r²SCAN on HSE06 geometries run on monoclinic HfO2 (P21/c), Ba on Hf's site next to Nb on Hf's site, charge 0, spin 1/2, about C1 symmetry, nucleus: O with 3 Hf at 2.05 to 2.12 Å, 2.66 Å from the atom with the most spin (remark: this charge is never the stable one) finished: quadrupole coupling eQVzz/h of ¹⁷O = -0.52 MHz, net spin on the atom (in its Voronoi cell) = 0.028 electrons
r²SCAN on HSE06 geometries run on baddeleyite (O₂Zr), Sc–C defect pair (Sc_Zr–C_O), charge +1, spin 1, on the O site with 3 Zr at a mean 2.09 Å, about C1 symmetry, nucleus: O with 1 Sc at 2.19 Å and 3 Zr at 2.19 to 2.24 Å, 2.68 Å from the atom with the most spin finished: quadrupole coupling eQVzz/h of ¹⁷O = -0.67 MHz, net spin on the atom (in its Voronoi cell) = 0.040 electrons
r²SCAN on HSE06 geometries run on rutile GeO2 (P42/mnm), vanadium (V, which isn't a vacancy) on Ge's site, charge -1, spin 1, about D2h symmetry, nucleus: O with 3 Ge at 1.87 to 1.92 Å, 3.94 Å from the atom with the most spin, mean of 8 alike finished: quadrupole coupling eQVzz/h of ¹⁷O = 7.78 MHz, net spin on the atom (in its Voronoi cell) = 0.001 electrons
r²SCAN on HSE06 geometries run on α-Al₂O₃, Rh incorporated on the Al sublattice (Rh_Al), charge +1, spin 1/2, about C1 symmetry, nucleus: O with 3 Al at 1.86 to 2.00 Å and 1 Rh at 1.95 Å, 1.95 Å from the atom with the most spin finished: quadrupole coupling eQVzz/h of ¹⁷O = -4.74 MHz, net spin on the atom (in its Voronoi cell) = 0.055 electrons
HSE06 run on tetragonal HfO₄Si (I4₁/amd), H–F defect pair (Hᵢ–F_O), charge -1, spin 1/2, about C1 symmetry, nucleus: O with 1 Si at 1.61 Å and 2 Hf at 2.20 Å, 2.2 Å from the atom with the most spin (remark: this charge is never the stable one; the sign means little, as η is near 1) finished: quadrupole coupling eQVzz/h of ¹⁷O = 2.78 MHz, field-gradient asymmetry η = 0.95
r²SCAN on HSE06 geometries run on rutile (O₂Ti), Hg incorporated on the Ti sublattice (Hg_Ti), charge -1, spin 1/2, about Ci symmetry, nucleus: O with 2 Ti at 1.89 to 1.90 Å and 1 Hg at 2.11 Å, 2.11 Å from the atom with the most spin, mean of 2 alike (remark: this charge is never the stable one) finished: quadrupole coupling eQVzz/h of ¹⁷O = -4.42 MHz, net spin on the atom (in its Voronoi cell) = 0.074 electrons
r²SCAN on HSE06 geometries run on cubic O₃Y₂, vacancy–Si defect pair (V_O–Si_Y), charge +2, spin 1/2, on the Y site with 6 O at a mean 2.28 Å, about C1 symmetry, nucleus: O with 1 Si at 1.68 Å and 3 Y at 2.46 to 2.76 Å, 2.46 Å from the atom with the most spin finished: quadrupole coupling eQVzz/h of ¹⁷O = -3.81 MHz, net spin on the atom (in its Voronoi cell) = 0.044 electrons
r²SCAN on HSE06 geometries run on alpha-quartz O₂Si (P3₂21), Sn–Sn defect pair (Sn_Si–Sn_Si), charge -1, spin 1/2, about C1 symmetry, nucleus: O with 1 Si at 1.60 Å and 1 Sn at 1.97 Å, 3.86 Å from the atom with the most spin (remark: a lower, rearranged state exists) finished: quadrupole coupling eQVzz/h of ¹⁷O = -4.61 MHz, net spin on the atom (in its Voronoi cell) = 0.098 electrons